r2SCAN predicts that NiRh5Al4 (space group P4/mmm) has a per-atom electron population of the occupied Ni(3d) states of 8.6, a centroid of the occupied Ni 3d PDOS (E_F = 0) of -2.28 eV, a per-atom electron population of the occupied Rh(4d) states of 8.5, a centroid of the occupied Rh 4d PDOS (E_F = 0) of -3.25 eV, a per-atom electron population of the occupied Al(3p) states of 2.0 and a centroid of the occupied Al 3p PDOS (E_F = 0) of -4.60 eV.
r2SCAN gives Na2MgHf2S6 (space group C2/m) a V_zz at the Na nucleus of -0.32 ×10²¹ V/m², a quadrupole asymmetry parameter for sodium of 0.05, a size of the Na NMR quadrupolar coupling C_Q of 0.797 MHz, a highest zero-field quadrupole resonance frequency of the Na nuclei of 0.399 MHz, a V_zz at the Mg nucleus of -0.45 ×10²¹ V/m² and a quadrupole asymmetry parameter for magnesium of 0.03.
r2SCAN predicts that Cu2SnS3 (space group Cc) has a second-order elastic constant C11 of 125 GPa, a second-order elastic constant C12 of 54.2 GPa, a second-order elastic constant C13 of 47.3 GPa, a second-order elastic constant C22 of 122 GPa, a second-order elastic constant C23 of 47.6 GPa and a second-order elastic constant C33 of 127 GPa.
r2SCAN predicts that Y3Fe7Ni2 (space group R-3m) has an atomic volume of 15.5 A^3/atom.
r2SCAN gives Ba2ThIrO6 (space group Fm-3m) an average QTAIM charge of Ba of 1.58 e, an average QTAIM charge of Th of 2.60 e, an average QTAIM charge of Ir of 1.79 e and an average QTAIM charge of O of -1.26 e.
r2SCAN+rVV10 predicts that Au3Sb2F18 (space group P2_1/c) has an enthalpy of formation of -1.83 eV per atom.
r2SCAN predicts that Zr6CON2 (space group R3) has a bulk modulus K of 194 GPa.
r2SCAN+rVV10 shifted to the HSE06 gap predicts that C11H15BO3 (space group P-1) has a static refractive index n(0) of 1.71, an optical dielectric constant of 2.91, an index of refraction n for 589 nm light of 1.74, a static electronic birefringence of 0.230, a birefringence value (Δn) at λ = 589 nm of 0.260 and an Abbe number V_d of 29.
r2SCAN predicts that MgZn3Ga (space group P2_1/m) has a size of the Ga NMR quadrupolar coupling C_Q of 25.9 MHz and a highest zero-field quadrupole resonance frequency of the Ga nuclei of 13.6 MHz.
r2SCAN gives RbSrTaS4 (space group P2_1/m) an E_g (r2SCAN, no SOC) of 2.85 eV.
r2SCAN predicts that Rb2YPuO6 (space group Fm-3m) has an absolute value of the spin moment μ_S at the Pu site (SOC included) of 1.09 μ_B.
r2SCAN gives the 99Ru Mössbauer spectrum of Ru2GaGe (space group Fm-3m) a δ_IS (Ru, rel. to Ru metal) of -0.62 mm/s and a Ru quadrupole interaction eQV_zz of 0.00 mm/s.